Computed values

| formula | symmetry | case | theory | remark | result |
|---|---|---|---|---|---|
| α-cristobalite SiO$_{2}$(101) surface with 4.9 single silanols/nm² | - | etch step (*O)3GeF + H2O(g) → (*O)2GeF(OH) + *OH (H2O breaking the Ge-O back bond; Ge in place of the reacting Si atom), supercell cross-section 1.63 nm² | r2SCAN+rVV10 | this method missed its lab check on barriers; a higher saddle may lie on the way | activation barrier relative to the adsorbed reactants 1.31 eV; E$_{TS}$ (relative to separated reactants) 0.59 eV; energy barrier for the reverse reaction 0.69 eV |
| hcp cesium | - | - | RPBE + Boltzmann transport with electron-phonon scattering | - | ρ$_{ph}$ along the a axis at 295 K 26.2 μΩ-cm; ρ$_{ph}$ along the c axis at 295 K 25.0 μΩ-cm; phonon-limited ρ (295 K, from direction-averaged σ) 25.8 μΩ-cm; electron mean free path λ at 295 K, from the ρλ product and the phonon-limited resistivity 13.0 nm |
| w-aluminum nitride | - | As replacing N (As$_{\mathrm{N}}$), charge +3, spin 1/2, about C1 symmetry, nucleus: Al with 3 N at 1.83 to 1.87 Å and 1 As at 2.28 Å, 2.28 Å from the atom with the most spin | r2SCAN on HSE06 geometries | - | e²qQ/h of ²⁷Al 11.0 MHz; Voronoi atomic spin population ρ 0.001 electrons |
| gas-phase dissociative electron attachment e⁻ + InMeEt → InMe + C2H5⁻ | - | - | PBE0-D3(BJ)//ωB97X-D3(BJ) | not checked against measurements | minimum energy thermochemically required for the reaction at 0 K 1.27 eV |
| MgIn$_{3}$ | Pm$\bar{3}$m, cubic | - | r2SCAN + spin-orbit coupling | not checked against measurements | G/A (ballistic) across (001) 0.758 ×10¹⁵ S/m²; G/A (ballistic) across (110) 0.773 ×10¹⁵ S/m²; G/A (ballistic) across (111) 0.755 ×10¹⁵ S/m²; mean ballistic G/A, averaged over all planes 0.765 ×10¹⁵ S/m² |
| low-density amorphous structure of InGaZnO$_{4}$ at 4.75 grams per cubic centimetre | - | Zn atom (bonded to 4 O; 3.40 Å from the defect) at an O vacancy holding one H (charge +1; as H on metal; the missing O was bonded to 2 In, 1 Ga and 1 Zn; nearest metals Ga at 2.0 Å, In at 2.0 Å, In at 2.5 Å, Zn at 2.8 Å and Zn at 3.5 Å) | DFT-r2SCAN | such values missed their lab check; a learned potential made the glass | ⁶⁷Zn C_Q 23.4 MHz; quadrupolar asymmetry 0.72 |
| the gas-phase dissociation Si2F6⁺ → SiF3SiF2⁺ + F | - | parent molecule: hexafluorodisilane | ωB97M-V//ωB97X-D3(BJ) | not checked against measurements | energy of dissociation at 0 K 3.37 eV |
| trisilylamine adsorbed on bare monoclinic HfO2(-111) | - | coverage 0.76 per nm², reacted: split into SiH3 (on O) and Si2NH6 (on Hf), 1 Si-N bond opened | rev-vdW-DF2//r2SCAN+rVV10 | not checked against measurements; other products may be lower | reactive adsorption energy from the gas (negative if exothermic) -2.24 eV |
| gas-phase dissociative electron attachment e⁻ + GeH2Et2 → GeHEt2 + H⁻ | - | - | ωB97M-V//ωB97X-D3(BJ) | not checked against measurements | minimum energy thermochemically required for the reaction at 0 K 2.82 eV |
| Si_2O≡Si dangling bond near the Si(001)/HfSiO$_{4}$ interface | - | 0.7 Å into the Si from interface 1, the upper (001) face of Si against HfSiO4, total charge 0, reaction: Si• + H2 → Si-H + H | r2SCAN+rVV10 | one path at one site in one model; the released atom ends up bonded, not free; the products have a lower arrangement; the same calculation in HSE06 missed its lab check | E$_{FS}$ − E(DB⁰) − E(H$_{2}$, gas) -0.06 eV |
| amorphous In-Ga-Zn oxide (In:Ga:Zn = 5:1:6) | - | O atom (bonded to 2 In and 2 Zn; 3.09 Å from the defect) at an O vacancy (charge 0; the missing O was bonded to 2 In and 2 Zn; nearest metals In at 1.4 Å, Zn at 2.2 Å, Zn at 2.6 Å, Zn at 2.6 Å and In at 2.7 Å) | HSE06 on r2SCAN geometries | such values missed their lab check; a learned potential made the glass | ¹⁷O quadrupole coupling C_Q (eQV_zz/h) 2.87 MHz |
| WC | P-6m2 | free-standing 0.83 nm diameter [10-10] nanowire, 26 atoms per repeat, as W13C13, 300 K, current along the wire, by projection on atomic spheres | DFT-r2SCAN | magnetic here, unlike the bulk, perhaps spuriously; another spin state competes; the k-mesh may miscount a channel | ballistic conductance projected onto the under-coordinated atoms, normalised to the total 76.0 % |
| amorphous Si3N4 with 4.3 NH2 and 4.3 NH per nm² | - | etch step (*N)SiF3 + HF(g) + H2O(g) → *NH + H2O(g) + SiF4(g) (HF breaking the last Si-N back bond, with H2O as the proton's relay; once the site has reacted with 2 HF; the site also has a dative bond to *NH2), at the Si that starts bonded to F at 1.61, F at 1.61, F at 1.63, N at 1.72 and N at 2.15 Å, whose 1.72 Å bond breaks, 1.16 nm² cell | r2SCAN+rVV10 | its edge-sharing tetrahedra may be unusually reactive; one patch of a glass that a learned potential made; one site of one small amorphous model; the surface is metastable, as it has a lower form | vacuum-referenced energy of the slab's highest occupied state after reaction and desorption of any volatile product -4.64 eV; lowest unoccupied energy level of the slab relative to vacuum after the reaction step and removal of any gaseous product -0.78 eV; change in outward dipole moment per cell after the reaction step and removal of any gaseous product, relative to the surface before the step 0.18 e Å |
| ThCr2Si2-type SrPd$_{2}$Sb$_{2}$ | - | structure optimized with r2SCAN | HSE06 + Boltzmann transport with a constant mean free path | the same calculation in r2SCAN missed its lab check | apparent charge-carrier density from the modulus of the mean Hall constant at 295 K 15.6 ×10²² cm⁻³; Hall mobility per nanometre of carrier mean free path (T = 295 K) 0.259 cm2/V·s |
| Ga dangling bond (backed by three N) with added Cl near the interface of Al2SiO5 on GaN(0001) | - | 0.8 Å deep in GaN, interface 1, Ga-face (0001) GaN/Al$_{2}$SiO$_{5}$ | DFT-HSE06 | one site in one model; a lower structure may be missing; the passivant also bonds to other atoms; includes a wider rearrangement of the stack; this method missed its lab check | E$_{t}$ − E$_{v}$ (+2/0), GaN 0.60 eV |
| O vacancy in the interfacial region between an amorphous Al$_{2}$O$_{3}$ film and the ZnO(11$\bar{2}$0) substrate | - | 0.5 Å into the ZnO from interface 1, total charge +1, reaction: H in the O vacancy → the vacancy + H on a nearby anion | r2SCAN + transition-state theory with a kT/h prefactor | one path at one site in one model; not checked against measurements | log10 of the zero-point-energy-corrected forward reaction frequency in Hz (s⁻¹) at 125 °C -8.1; log10 of the zero-point-energy-corrected forward reaction frequency in Hz (s⁻¹) at 400 °C 0.7; log10 k_−1 (k_−1 in s⁻¹, reverse step, ZPE-corrected) at 125 °C 7.0; log10 k_−1 (k_−1 in s⁻¹, reverse step, ZPE-corrected) at 400 °C 9.7 |
| W | Im-3m | free-standing 0.73 nm thick (111) film, 8 atomic layers, 300 K, current along [1-21] | DFT-r2SCAN | not checked against measurements; magnetic here, unlike the bulk, perhaps spuriously; functionals differ widely on its moments | conductance per unit width in the ballistic limit (Fermi energy shifted by -0.2 eV) 5.01 G₀/nm; conductance per unit width in the ballistic limit (Fermi energy shifted by -0.1 eV) 5.44 G₀/nm; conductance per unit width in the ballistic limit (Fermi energy shifted by +0.1 eV) 5.73 G₀/nm; conductance per unit width in the ballistic limit (Fermi energy shifted by +0.2 eV) 6.42 G₀/nm |
| TiAl (titanium aluminide) | P4/mmm, tetragonal | interstitial N atom (N$_{\mathrm{i}}$), 1 bar N$_{2}$ atmosphere, in the absence of compound formation | r2SCAN+rVV10 on rescaled r2SCAN geometries | not checked against measurements; run without spin, though r2SCAN would give the crystal moments; beyond the dilute limit, so only a formal value | base-10 logarithm of the solid solubility of nitrogen at 100 °C in atoms per matrix atom 28.1; base-10 logarithm of the solid solubility of nitrogen at 400 °C in atoms per matrix atom 13.4; base-10 logarithm of the solid solubility of nitrogen at 800 °C in atoms per matrix atom 6.7 |
| gas-phase dissociative electron attachment e⁻ + InH3(NHMe2) → InH3⁻ + HNMe2 | - | - | CCSD(T)//ωB97X-D3(BJ) | not checked against measurements | minimum energy thermochemically required for the reaction at 0 K 0.39 eV |
| dicobalt hexacarbonyl tert-butylacetylene adsorbed on bare Si(100), with buckled dimers (p(2×2)) | - | not dissociated, surface concentration 0.42E14 cm-2 | r2SCAN+rVV10 | partly dissociated, with a bond stretched by over 18% | shortest Co-Si bond length between adsorbate and surface 2.40 Å; shortest C-Si bond length between adsorbate and surface 1.85 Å; shortest O-Si bond length between adsorbate and surface 1.74 Å; largest Co-C bond length change, adsorbed minus free molecule 1.042 Å; largest C-O bond length change, adsorbed minus free molecule 0.207 Å; largest Δr(Co–Co) upon adsorption 0.150 Å |
| gas-phase dissociative ionization e⁻ + CuF(vtms) → Cu(vtms) + F⁺ + 2 e⁻ | - | vtms: vinyltrimethylsilane | ωB97M-V//ωB97X-D3(BJ) | not checked against measurements | minimum energy thermochemically required for the reaction at 0 K 23.17 eV |
| oxygen interstitial (O_i) in a-In-Ga-Zn-O with In:Ga:Zn = 1:4:1 | - | charge -2, as an oxide ion, with O bonded to Ga at 1.85 Å, Ga at 2.00 Å, Zn at 2.15 Å, In at 2.59 Å | DFT-r2SCAN | a learned potential made the glass | largest harmonic vibrational wavenumber with only the defect atoms free to move 598 1/cm; Bader charge q$_{Bader}$ of that O -1.33 e |
| aqueous cleavage of the Si-N bond of SiF3-NHSiH3 (a cluster model of silicon nitride) by water (helped by acetic acid) | - | 3 extra explicit H2O, [etchant] = 1 M, associative pathway | r2SCAN-D4/SMD//B3LYP-D4 | this method missed its lab check; no saddle was found, so a constrained structure stands in for it | G(TS1) − G(separated reactants) for Si–O formation at 25 °C 25.3 kJ mol⁻¹; ΔG$_{TS4}$ relative to the sum of the isolated reactants (Si-N scission, T = 25 °C) -9.9 kJ mol⁻¹ |
| amorphous In-Ga-Zn oxide (In:Ga:Zn = 4:2:3) | - | Ga atom (bonded to 4 O; 3.29 Å from the defect) at an O vacancy holding one H (charge -1; as H on metal; the missing O was bonded to 2 In and 2 Ga; nearest metals In at 1.5 Å, Zn at 1.7 Å, In at 2.3 Å, Ga at 2.8 Å and Ga at 3.7 Å) | DFT-r2SCAN | not checked against measurements; a learned potential made the glass; metals trap two of the electrons, and in HSE06 such forms are almost never as stable as charge +1; without the cell's charged background, about 0.2 eV higher per unit of positive charge; with the core hole its sign may differ | Ga 1s binding energy shift in the initial-state approximation, relative to the Ga mean in the pristine film -0.27 eV; initial-state Ga 1s core-level binding energy shift relative to the same atom in the defect-free structure -0.06 eV |
| elementary step CF$_{2}$C(O)O* + * → CFC(O)O* + F* on Cu(111) | - | - | optB88-vdW//rev-vdW-DF2 | not checked against measurements | reaction energy at infinite separation of the adsorbed species 0.10 eV |
| Ti | P63/mmc | slip by 1/3[-12-10] on (10-10), under 2% tensile biaxial strain in the plane | DFT-r2SCAN | not checked against measurements; this method probably overstates the magnetism | unstable stacking-fault energy, also relaxed sideways 359 mJ/m²; fractional slip displacement at the energy maximum, with lateral as well as normal relaxation 0.4 |
| electron-impact dissociative attachment of CClBrI$_{2}$ gas forming CClI$_{2}$ and Br⁻ | - | - | ωB97M-V//ωB97X-D3(BJ) | not checked against measurements | minimum energy thermochemically required for the reaction at 0 K -1.07 eV |
| aqueous [Co(NH3)(H2O)5]²⁺ | - | octahedral, quartet | ωB97M-V/SMD//B3LYP-D4 with no outer waters | - | Wiberg bond index (WBI) for Co–N(ammonia) 0.23; lowest Wiberg index between cobalt and an aqua ligand 0.15; largest Co–water Wiberg bond order 0.16 |
| 4H-silicon carbide | - | complex of an interstitial N atom and a C self-interstitial (N$_{\mathrm{i}}$–C$_{\mathrm{i}}$), 4H polytype, charge -1, C1 symmetry, local vibrational mode: the 4th highest of 7 | DFT-r2SCAN | may lie within the host's longitudinal optical band | harmonic isotopic shift Δν relative to ¹²C on ¹³C labeling of the defect's C atom -5.0 1/cm; isotope shift of the harmonic wavenumber (¹³C in place of ¹²C at a nearby C) -11.8 cm-1 |
| gaseous TaCl3 | - | name: tantalum trichloride | B2GP-PLYP-D3(BJ)//ωB97X-D3(BJ) | not checked against measurements; a ground state's spin is unsure | vertical ionisation energy (VIE) 7.61 eV; IE_ad 7.50 eV; adiabatic electron affinity (AEA) 1.24 eV; vertical detachment energy (VDE) of the anion 1.70 eV |
| diffusion of the Ni self-interstitial along the coincidence interface of NiAl(110) with bcc Ta(110) | - | CSL-type match of 2:3 surface cells, in-plane rotation 0°, Ta strain 0.1% and 0.1% | RPBE | the same calculation in r2SCAN missed its lab check; an idealized interface; a path might leave an antisite behind; may depend on the cell's width | migration barrier E$_{m}$, [1$\bar{1}$0] direction 2.03 eV; excess migration barrier over bulk for the easiest direction 0.24 eV; migration barrier in the easiest direction minus the bulk's, plus the segregation energy -2.66 eV |
| gas-phase electron-impact dissociative ionization e + TiCl(OH) → Ti(OH)⁺ + Cl + 2e | - | - | r2SCAN-D4//ωB97X-D3(BJ) | not checked against measurements; an electronic state is unsure | minimum energy thermochemically required for the reaction at 0 K 11.62 eV |